DFT results

According to PBE0-D3(BJ)//ωB97X-D3(BJ), the gas-phase oxidative addition Rh(EtCp) + H2S → RhH(EtCp)(SH) (remark: the same calculation in ωB97M-V missed its lab check on activation energies) has an enthalpy change from the isolated reactants to the transition state of step 2 of 2 on the S = 1 surface at 298 K of -105.6 kJ/mol.
At the ωB97M-V//ωB97X-D3(BJ) level, the gas-phase protolysis Ta(OH)3I2 + H2O → Ta(OH)4I + HI (remark: this method missed its lab check on activation energies) shows an enthalpy of the singlet transition state for step 1 of 2 relative to the separated reactants at 298 K of -25.1 kJ/mol.